{"formula": "monoclinic LiAm(CO3)2", "sg": "C2/c", "xc": "r2SCAN", "volume per atom [Å³ per atom]": 10.9}
{"formula": "NbMoZn4", "sg": "F-43m", "xc": "r2SCAN", "closest Zn–Zn contact distance [Å]": 2.46, "dNN(Mo–Zn) [Å]": 2.89, "dNN(Nb–Zn) [Å]": 2.89}